{"compound": "Rb2RuCl4Br2", "space_group": "I4/mmm", "system": "(100) surface, 10.7 Å film", "method": "HSE06", "CBM depth below vacuum [eV]": 5.50}
{"compound": "barium nickel trioxide(11-20) slab", "space_group": "P63mc", "system": "film thickness 8.4 Å", "method": "r2SCAN", "CBM depth below vacuum [eV]": 4.17}
{"compound": "Ba2HfSe4(100) slab", "space_group": "I4/mmm", "system": "film thickness 10.2 Å", "method": "r2SCAN", "CBM depth below vacuum [eV]": 3.16}
{"compound": "calcium hafnium oxide(11-20) slab", "space_group": "R-3", "system": "film thickness 8.3 Å", "method": "AM05", "CBM depth below vacuum [eV]": 1.73}